Simulation summary

We ran r2SCAN on r2SCAN+rVV10 geometries on a free-standing (001) film of 6 cation layers cut from monoclinic (P21/c) ZrO2 (2×1 cell, bare, doped with 1 Be for Zr and 1 O vacancy per 54 Å² cell, dopants in the outermost cation layer) (remark: the same calculation in r2SCAN+rVV10 missed its lab check; the doped film is only metastable with the dopants in the middle) and found that its Be segregation energy from the middle of the slab, negative values favourable is -1.786 eV per Be.

We ran one-shot HSE06 on r2SCAN+rVV10 orbitals and geometries on an unsupported 6-cation-layer Hf0.5Zr0.5O2 (-111) slab cleaved from the monoclinic P21/c phase (alternating Hf and Zr planes, bare slab, 1 Be replacing Hf plus 1 O vacancy per 44 Å² in-plane cell, dopants one cation layer below the surface) (remark: the same calculation in r2SCAN+rVV10 missed its lab check; includes a move of the O vacancy to the surface) and found that its Be segregation energy from the middle of the slab, negative values favourable is -0.476 eV per Be.